Calculated properties

At the DD-RSH-CAM level, iron substituting for aluminum (FeAl) in ordered Ga0.5Al0.5Sb (space group P-4m2) (an ordered alloy) shows a Fe–Sb nearest-neighbour bond length for charge 0 of 2.67 Å, a Fe displacement from the ideal lattice site, charge state 0 of 0.01 Å, a Fe–Sb nearest-neighbour bond length for charge -1 of 2.68 Å and a Fe displacement from the ideal lattice site, charge state -1 of 0.02 Å.